DFT results

We ran DFT-PBEsol on a copper-for-magnesium substitution ($\mathrm{Cu_{Mg}}$) in MgB$_4$ (Pnma, no. 62) (site fraction 1/8) and found that its substitution energy is 1.86 eV.
When a nickel-for-cobalt substitution ($\mathrm{Ni_{Co}}$) in Ga$_6$CoBa (P4/mmm, no. 123) (site fraction 1/4) is calculated with DFT-r2SCAN, the substitution energy is -0.86 eV.
We ran DFT-r2SCAN on a bismuth-for-selenium substitution ($\mathrm{Bi_{Se}}$) in Ni$_3$Se$_4$O$_{10}$Cl$_2$ (C2/m, no. 12) (site fraction 1/8) (remark: not the ground state) and found that its substitution energy is 0.37 eV.
We ran DFT (LDA) on a carbon-for-silicon substitution ($\mathrm{C_{Si}}$) in B20 NiSi (site fraction 1/16) (remark: doubtful: it includes the strain energy of another functional's geometry) and found that its substitution energy is 3.94 eV.
When Ge substituting for Ga (next to 4 Sb) in InGa3P2Sb2 (P-4m2) (1 in 12) is calculated with DFT (LDA) (remark: doubtful: it includes the strain energy of another functional's geometry), the substitution energy is 0.97 eV.
When Bi incorporated on the S sublattice (site 4 of 4) in triclinic VWS2Se2 (P1, No. 1) (1 in 8) is calculated with SevenNet-l3i5 (machine-learned potential) (remark: doubtful: it includes the strain energy of another functional's geometry), the substitution energy is 2.00 eV.
When a bismuth-for-niobium substitution ($\mathrm{Bi_{Nb}}$) (next to 3 C) in Al$_2$Nb$_4$CN (P$\bar{3}$m1, no. 164) (site fraction 1/16) is calculated with DFT-r2SCAN, the substitution energy is 5.73 eV.
When a gallium-for-boron substitution ($\mathrm{Ga_{B}}$) in AlB2-type YB$_2$ (site fraction 1/16) is calculated with DFT-r2SCAN, the substitution energy is 1.04 eV.
We ran SOGGA on a chromium-for-molybdenum substitution ($\mathrm{Cr_{Mo}}$) in gamma-MoC (site fraction 1/18) (remark: doubtful: it includes the strain energy of another functional's geometry) and found that its substitution energy is 0.67 eV.
We ran DFT (LDA) on Ir substituting for Ti in tetragonal SrTiO3 (I4/mcm) (1 in 8) (remark: doubtful: it includes the strain energy of another functional's geometry) and found that its substitution energy is 7.65 eV.
When a tantalum-for-cadmium substitution ($\mathrm{Ta_{Cd}}$) in stannite CdCu$_2$GeSe$_4$ (I$\bar{4}$2m, no. 121) (site fraction 1/4) is calculated with PET-MAD-S 1.6 (machine-learned potential), the substitution energy is 1.43 eV.
When an oxygen-for-nitrogen substitution ($\mathrm{O_{N}}$) in rhombohedral BN (site fraction 1/32) is calculated with rVV10, the substitution energy is 1.38 eV.
We ran DFT-PBEsol on a phosphorus-for-sulfur substitution ($\mathrm{P_{S}}$) (next to 4 Cd) in ZnCd$_3$S$_2$Te$_2$ (Pm, no. 6) (site fraction 1/8) and found that its substitution energy is 1.95 eV.
We ran MACE-MPA-0 (machine-learned potential) on a tungsten-for-tantalum substitution ($\mathrm{W_{Ta}}$) (8-fold site) in Al$_3$Ta$_4$ (P6/mmm, no. 191) (site fraction 1/16) and found that its substitution energy is 0.25 eV.
When Zn substituting for Mg (site 1 of 2) in SrMg2Rh (R3m) (1 in 16) is calculated with r²SCAN+SOC, the substitution energy is -0.39 eV.
We ran r²SCAN+SOC on a tin-for-antimony substitution ($\mathrm{Sn_{Sb}}$) (site 1 of 3) in Al$_2$In$_2$PSb$_3$ (Pm, no. 6) (site fraction 1/12) (remark: doubtful) and found that its substitution energy is 0.83 eV.
We ran r²SCAN+SOC on a gallium-for-cadmium substitution ($\mathrm{Ga_{Cd}}$) in HgCd$_2$MgTe$_4$ (Amm2, no. 38) (site fraction 1/8) (remark: doubtful: it includes the strain energy of another functional's geometry) and found that its substitution energy is 1.16 eV.
When Te substituting for As in chalcopyrite CdGeAs2 (I-42d) (1 in 16) is calculated with PET-OMat-S (machine-learned potential), the substitution energy is 0.09 eV.
When a platinum-for-magnesium substitution ($\mathrm{Pt_{Mg}}$) in gamma-Mg$_2$SiO$_4$ (site fraction 1/16) is calculated with DFT-r2SCAN, the substitution energy is 7.57 eV.
We ran DFT-PBEsol on a cobalt-for-nickel substitution ($\mathrm{Co_{Ni}}$) in Al$_9$Cu$_4$Ni$_2$ (P$\bar{3}$m1, no. 164) (site fraction 1/6) and found that its substitution energy is -0.06 eV.
When a selenium-for-oxygen substitution ($\mathrm{Se_{O}}$) (site 1 of 2) in ramsdellite TiO$_2$ (site fraction 1/16) is calculated with DFT-r2SCAN, the substitution energy is 4.91 eV.
When a palladium-for-platinum substitution ($\mathrm{Pd_{Pt}}$) (site 3 of 5) in Pt$_5$Co (Amm2, no. 38) (site fraction 1/30) is calculated with DFT-r2SCAN (remark: doubtful: it includes the strain energy of another functional's geometry), the substitution energy is -0.01 eV.
We ran BEEF-vdW on Cu substituting for Rh in BaRhPt2Ga4 (R-3m) (1 in 4) and found that its substitution energy is 0.95 eV.
We ran r²SCAN+rVV10 on a vanadium-for-platinum substitution (site 1 of 3) in tetragonal AlPt$_3$ (P4/mbm, no. 127) (site fraction 1/24) (remark: doubtful: the cell's symmetry or starting geometry may have kept it from a lower structure) and found that its substitution energy is 0.02 eV.
We ran DFT (LDA) on a tin-for-beryllium substitution ($\mathrm{Sn_{Be}}$) in zinc-blende BeSe (F$\bar{4}$3m, no. 216) (site fraction 1/16) (remark: doubtful: it includes the strain energy of another functional's geometry) and found that its substitution energy is 3.48 eV.
We ran SOGGA on an indium-for-palladium substitution ($\mathrm{In_{Pd}}$) in L11 AgPd (R$\bar{3}$m, no. 166) (site fraction 1/16) (remark: doubtful) and found that its substitution energy is -1.16 eV.
When a magnesium-for-indium substitution ($\mathrm{Mg_{In}}$) in InAg$_2$Y$_5$ (I4/mcm, no. 140) (site fraction 1/4) is calculated with DFT (LDA) (remark: doubtful: it includes the strain energy of another functional's geometry), the substitution energy is 1.40 eV.
When a potassium-for-strontium substitution ($\mathrm{K_{Sr}}$) in perovskite HfSrS$_3$ (site fraction 1/8) is calculated with DFT-PBEsol (remark: doubtful), the substitution energy is 3.37 eV.
When Cu substituting for Ga in zinc-blende GaP (F-43m) (1 in 27) is calculated with DFT-PBEsol (remark: doubtful), the substitution energy is 1.73 eV.
When Sb substituting for Sn in AgSn2Bi (P21/m) (1 in 12) is calculated with DFT-HSE06, the substitution energy is 0.04 eV.
We ran SevenNet-l3i5 (machine-learned potential) on an antimony-for-phosphorus substitution ($\mathrm{Sb_{P}}$) in wurtzite BP (site fraction 1/36) and found that its substitution energy is 2.31 eV.
When a beryllium-for-aluminum substitution ($\mathrm{Be_{Al}}$) (site 2 of 4) in Al$_7$P$_2$As$_5$ (I$\bar{4}$m2, no. 119) (site fraction 1/14) is calculated with DFT-HSE06 (remark: doubtful: it includes the strain energy of another functional's geometry), the substitution energy is 1.89 eV.